Calculated properties

With RPBE, we obtain for a boron interstitial defect (Bᵢ) in scandium trialuminide [Pm3̄m, No. 221] (remark: not checked against measurements) a formation energy above that of the most favorable B site, at the Al-rich extreme where the formation energy of a native defect falls to zero of 0.00 eV, a formation energy above that of the most favorable B site, at the Sc-rich extreme where the formation energy of a native defect falls to zero of 0.00 eV and a formation energy relative to the most stable B site, at the midpoint of the chemical potential range of 0.00 eV.
With r2SCAN with spin–orbit coupling + Boltzmann transport with a constant relaxation time, we obtain for TiRuGe [Ima2, No. 46] (r2SCAN structure, axes c < a < b) (remark: the same calculation in r2SCAN missed its lab check on Hall coefficients for a constant mean free path; so anisotropic that a polycrystal's value can lie far from the mean) an ordinary Hall coefficient for B ∥ a and ω_cτ ≪ 1 at 295 K (R_H < 0 for electrons) of -6.82 ×10⁻¹⁰ m³/C, an ordinary Hall coefficient for B ∥ b and ω_cτ ≪ 1 at 295 K (R_H < 0 for electrons) of 9.29 ×10⁻¹⁰ m³/C, an ordinary part of the weak-field Hall coefficient at 295 K for H//c (R_H < 0 if electron-like) of -6.60 ×10⁻¹⁰ m³/C and an ordinary Hall coefficient R_0 in the weak-field limit at 295 K, averaged over directions (negative for electron-like carriers) of -1.38 ×10⁻¹⁰ m³/C.
With LAK on r2SCAN geometries, we obtain for a Zn atom (bonded to 4 O at 1.92 to 2.02 Å) (the higher in coupling of 2 such) in a-InGaZnO₄ cooled at a rate of 270 × 10¹² K/s (defect-free, quenched sample 1) (remark: such values missed their lab check; a learned potential made the glass) a ⁶⁷Zn quadrupole coupling C_Q (eQV_zz/h) of 21.7 MHz.
Calculations on an O atom (of a hydroxyl; neighbours Ga at 1.95 Å (which has 4 O), Zn at 2.08 Å (4 O), Zn at 2.10 Å (5 O); H at 0.992 Å; 0.99 Å from the defect) at interstitial H (charge -1; as a hydroxyl; nearest metals Ga at 2.3 Å, Ga at 2.4 Å, Zn at 2.6 Å, Zn at 2.6 Å and Zn at 2.6 Å) in amorphous indium gallium zinc oxide with an atomic ratio of In:Ga:Zn = 2:1:1 with HSE06 on r2SCAN geometries (remark: such values missed their lab check; a learned potential made the glass; it may ionize in a larger cell; metals trap two of the electrons, and in HSE06 such forms are almost never as stable as charge +1) yield a ¹⁷O C_Q of -4.39 MHz and an EFG asymmetry parameter η of 0.54.
With r2SCAN (VASP), we obtain for Se substituting for P at an intrinsic stacking fault (ISF) on (111) in aluminum monophosphide [F4̄3m, No. 216] (charge +1) (remark: not checked against measurements; uncertain by about 0.005 eV from the potential step across the fault) a dopant segregation energy at the site closest to the fault plane, taken from the side of the polar fault with the lower dopant energy, negative values meaning segregation is favored of 0.040 eV and a dopant segregation energy at the most favorable site near the fault, taken from the side of the polar fault with the lower dopant energy, negative values meaning segregation is favored of -0.003 eV.
With DFT (r2SCAN), we obtain for an O atom (bonded to 2 Ga and 1 Zn at 1.82 to 1.95 Å) in amorphous indium gallium zinc oxide with an atomic ratio of In:Ga:Zn = 2:2:1 (defect-free, quenched sample 5) (remark: such values missed their lab check; a learned potential made the glass) a ¹⁷O C_Q of 5.57 MHz and an EFG asymmetry parameter η of 0.46.
Calculations on the reaction O-H* + IMe → O* and (IMe·H)* (IMe = 1,3-dimethylimidazol-2-ylidene) on a-Al₂O₃ with an OH site density of 7.2 sites/nm² (1.11 nm² cell, gas at 10 Pa) with transition-state theory on r2SCAN+rVV10 (remark: this method missed its lab check on sticking probabilities; no saddle was found; one patch of a glass that a learned potential made; the slab has a lower form) yield a log10 of the site-normalized forward reaction rate in s⁻¹ at 250 °C, treating the reaction as irreversible of 4.4.
Calculations on the reaction Ti(N(CH3)2)(NH2)(Cp)* → Ti(HN(CH3)2)Cp(NH)* on N/Ti-terminated TiN(100) with rev-vdW-DF2 (remark: this method missed its lab check; further bonds break past the saddle) yield an activation barrier relative to the adsorbed reactant of 1.76 eV.
With DFT (r2SCAN), we obtain for an antimony–gallium defect pair (SbSi–GaSi) in zinc-blende Si₀.₅Ge₀.₅ (an ordered alloy, in its lowest form at each charge) (remark: not checked against measurements) a lowest eigenvalue of the elastic dipole tensor in charge state 0 (positive for lattice expansion) of 8.4 eV, a median of the three elastic dipole tensor eigenvalues for the defect with charge 0 (positive when the crystal tends to expand) of 8.6 eV and a highest principal component of the elastic dipole tensor, P_max (charge state 0, positive for expansion of the host) of 8.8 eV.
Calculations on a short-circuited metal-ferroelectric-metal capacitor of P4mm PbTiO₃(001) with SrO-terminated SrRuO₃(001) as the metal (17 cation planes thick, ending in TiO2, cubic perovskite SrRuO3 strained to fit the film, abrupt single-domain model) with spin-polarized r2SCAN+rVV10 on geometries relaxed without spin (remark: the same calculation in HSE06 missed its lab check; sensitive to spin; carriers spilled into the film in r2SCAN+rVV10, so barriers and fields reflect a pinned band edge, not the interface) yield an electron barrier height for polarization directed away from the interface of 1.24 eV, an electron barrier height for polarization directed toward the interface of -0.05 eV, a hole Schottky barrier height with polarization pointing away from the interface of 0.69 eV and a p-type SBH (polarization into the interface) of 1.98 eV.
Calculations on dissociative electron attachment to gas-phase HfCl₄(CO) yielding HfCl₃(CO)⁻ + Cl with ωB97M-V//ωB97X-D3(BJ) (remark: not checked against measurements) yield a thermochemical threshold at 0 K of 2.56 eV.
Calculations on a parallel bilayer of MoS2 in AbA AbA stacking (at -2% biaxial strain, sites lettered from the bottom, anions in capitals) with rev-vdW-DF2 (remark: not checked against measurements; sensitive to the choice of valence shells) yield a relative stacking energy (AbA BcB set to zero) of 66.00 meV per unit cell and an interlayer separation measured between the facing planes of atoms of 3.638 angstrom.
With a collision-limit estimate on CCSD(T)//PBE0-D3(BJ), we obtain for the gas-phase reaction SnCl3(OMe) → SnCl3 + OMe (remark: not checked against measurements) a log10 of the upper limit to the high-pressure-limit rate constant (s⁻¹) at 200 °C of -15.6, a log10 of the upper limit to the high-pressure-limit rate constant (s⁻¹) at 300 °C of -9.7 and a log10 of the upper limit to the high-pressure-limit rate constant (s⁻¹) at 400 °C of -5.5.
With HSE06-D3(BJ)//r2SCAN+rVV10, we obtain for the etch step (*Si)Si(OH)3 + H2O(g) + NH3(g) → *SiH + NH3(g) + Si(OH)4(g) (H2O breaking the last Si-Si back bond, with NH3 as the proton's relay; once the site has reacted with 2 H2O) on (111)-oriented silicon in which every top surface atom carries one H atom (1.15 nm² cell) (remark: r2SCAN+rVV10 missed its lab check on barriers; a higher saddle may lie on the way; may include the relief of strain in an etched pit) an E_a,rev (from adsorbed products) of 1.71 eV.
Calculations on O/c-TaN(100) (cubic phase) with 10.4 O atoms nm⁻² adsorbed on the originally clean surface (0.77 nm² cell) with RPBE//r2SCAN+rVV10 (remark: a rebuilt layer, which a real surface needn't reach; r2SCAN+rVV10's magnetism here may be an artefact; the slab may be too thin; the starting surface has a lower form) yield a work function (WF) of 4.86 eV and a shift in work function (ΔΦ) caused by the surface modification of 1.92 eV.
Calculations on an F atom (bonded to 2 W of the surface; one of 2 alike) of reacted F2 (split into 2 × F (on W)) on clean (110) surface of tungsten (coverage 0.88 per nm²) with RPBE ΔSCF on r2SCAN+rVV10 geometries (remark: its lab check passed, but had no case like this; other products may be lower) yield a BE(F 1s) relative to the Fermi edge with single-line experimental calibration of 684.38 eV.
Calculations on an N atom (bonded to H and 2 C, and to Mo of the surface) of intact adsorbed HNMe2 on clean (110) surface of molybdenum (coverage 0.89 per nm²) with r2SCAN+rVV10 yield a d(N–H) of 1.02 angstrom, a shortest N–C bond length of 1.47 angstrom, a largest bond length d(N–C) of 1.48 angstrom, an interatomic distance of the N-Mo bond (adsorbate to substrate) of 2.32 angstrom and a vertical offset Δz from the highest non-H atom of the pre-adsorption surface of 2.5 angstrom.
Calculations on a Ga atom (bonded to 5 O; to 4 O without the defect; 3.64 Å from the defect) at an O vacancy holding one H (charge -1; as H on metal; the missing O was bonded to 2 Ga and 1 Zn; nearest metals Ga at 1.7 Å, Zn at 1.8 Å, Ga at 2.5 Å, Zn at 3.1 Å and Zn at 3.3 Å) in non-crystalline Ga-Zn oxide of metal composition Ga:Zn = 1:5 with DFT (r2SCAN) (remark: not checked against measurements; a learned potential made the glass; metals trap two of the electrons, and in HSE06 such forms are almost never as stable as charge +1; without the cell's charged background, about 0.2 eV higher per unit of positive charge; with the core hole its sign may differ) yield an initial-state chemical shift of the Ga 1s binding energy from its mean in the defect-free film of -0.08 eV and an initial-state chemical shift of the Ga 1s XPS binding energy from the same atom's defect-free value of -0.32 eV.
With DFT-LDA, we obtain for polar orthorhombic (Pca21) HfO₂ with Ni on 3.12% of the cation sites and compensating vacancies on 1.56% of the O sites (stress-free, one quasi-random Hf31NiO63 cell, uniform polarization reversal through the tetragonal structure) (remark: not checked against measurements; the tetragonal structure is distorted) a ferroelectric switching barrier of 66.9 meV per formula unit, an end-point energy difference of the switching path (final minus initial) at fixed dopant arrangement of 20.0 meV per formula unit and a c-axis spontaneous polarization, half the polarization change on switching of 52.8 μC/cm2.
Calculations on the reaction MoCl4* + SiI3* → MoCl3* + SiClI3* on Si-terminated Mo3Si(110) with harmonic transition-state theory on r2SCAN+rVV10//rev-vdW-DF2 (remark: the same calculation in rev-vdW-DF2 missed its lab check on barriers) yield a log₁₀(k_1/s⁻¹), forward step, per site with θ = 1 for each adsorbed reactant, T = 200 °C of 1.1, a log₁₀(k_1/s⁻¹), forward step, per site with θ = 1 for each adsorbed reactant, T = 300 °C of 3.2, a log₁₀(k_1/s⁻¹), forward step, per site with θ = 1 for each adsorbed reactant, T = 400 °C of 4.6 and a base-10 logarithm of the per-site reverse rate constant in s⁻¹ at 300 °C and unit coverages of 0.5.
Calculations on an O atom (bonded to 5 In; 3.69 Å from the defect) at interstitial H (charge -1; as a hydroxyl; nearest metals Zn at 2.5 Å, Zn at 2.6 Å, In at 2.6 Å, In at 2.6 Å and In at 2.8 Å) in amorphous In-Zn oxide (In:Zn = 2:1) with LAK on r2SCAN geometries (remark: such values missed their lab check; a learned potential made the glass; it may ionize in a larger cell; metals trap two of the electrons, and in HSE06 such forms are almost never as stable as charge +1; includes a lasting rearrangement of the glass) yield a ¹⁷O C_Q of 2.97 MHz.
Calculations on F_O in amorphous In-Ga-Zn-O (In:Ga:Zn = 3:1:1) (at an O site originally bonded to Zn at 2.00 Å, Zn at 2.06 Å, In at 2.12 Å, In at 2.21 Å, Fermi level at the conduction band minimum, against ½F2 and ½O2) with hybrid DFT (HSE06) (remark: a learned potential made the glass; not checked against measurements; one site in one model; in a larger cell the conduction band may take its electrons) yield a formation energy in charge state -1 of 0.62 eV.
Calculations on Ru(CH₃)(CO)₂(a) → Ru(CH₃)(CO)(a) + CO(a) on the ruthenium (0001) surface with harmonic transition-state theory on r2SCAN+rVV10//rev-vdW-DF2 (remark: the same calculation in rev-vdW-DF2 missed its lab check on barriers) yield a log10 k_fwd (s⁻¹) at 200 °C of 10.0, a log10 k_fwd (s⁻¹) at 300 °C of 10.6, a log10 k_fwd (s⁻¹) at 400 °C of 11.0 and a base-10 logarithm of the per-site reverse rate constant in s⁻¹ at 300 °C and unit coverages of 7.8.
Calculations on the neutral aqueous hydrolysis of Si(SiH₃)F₂-H (a molecular model of silicon) at the Si–H bond (3 further explicit waters, in pure water, an alternative to the lowest path found, associative path) with ωB97M-V/C-PCM//B3LYP-D4 (remark: this method missed its lab check) yield an overall free-energy barrier ΔG‡ (25 °C, largest climb from the reactants or any earlier minimum) of 76.2 kJ/mol.